Simulation summary

compound; case; theory; remark; result
(-111) facet of monoclinic HfO₂ bearing 2.3 terminal and 2.3 bridging hydroxyl (OH) groups per square nanometer; butanethiol adsorbed, surface cell area 1.31 nm²; transition-state theory on rev-vdW-DF2//r2SCAN+rVV10; not checked against measurements; "Arrhenius activation energy of molecular desorption (250 °C) 0.96 eV; log10 of the rate constant of molecular desorption in s⁻¹ (150 °C) 6.5; log10 of the rate constant of molecular desorption in s⁻¹ (250 °C) 8.7; log10 of the rate constant of molecular desorption in s⁻¹ (350 °C) 10.2; log10 of the rate constant of molecular desorption in s⁻¹ (450 °C) 11.2"
bare W(110); "tris(cyclopentadienyl)lanthanum adsorbed on a full inhibitor layer of butanethiol (bound by BuSH → C4H9S* + ½ H2; 6.1 per nm²), less one molecule per cell,, 1.48 nm² cell"; transition-state theory on optB88-vdW//r2SCAN+rVV10; "not checked against measurements; the reference layer relaxed to a lower form; with estimated vibrations"; "Arrhenius activation energy of molecular desorption (250 °C) 0.91 eV; log10 of the rate constant of molecular desorption in s⁻¹ (150 °C) 6.7; log10 of the rate constant of molecular desorption in s⁻¹ (250 °C) 8.8; log10 of the rate constant of molecular desorption in s⁻¹ (350 °C) 10.2"
amorphous SiO2 with 4.1 OH per nm²; "H2O adsorbed on a full inhibitor layer of CF3COOH (bound by CF3COOH + OH* → C2O2F3* + H2O; 3.4 per nm²), 1.45 nm² cell"; transition-state theory on r2SCAN+rVV10; "this method missed its lab check on layers' densities and losses; one patch of a glass that a learned potential made; the slab has a lower form"; "Arrhenius activation energy of molecular desorption (250 °C) 0.51 eV; log10 of the prefactor of molecular desorption in s⁻¹ (250 °C) 15.9; log10 of the rate constant of molecular desorption in s⁻¹ (150 °C) 9.8; log10 of the rate constant of molecular desorption in s⁻¹ (250 °C) 11.0; log10 of the rate constant of molecular desorption in s⁻¹ (350 °C) 11.8; log10 of the rate constant of molecular desorption in s⁻¹ (450 °C) 12.3"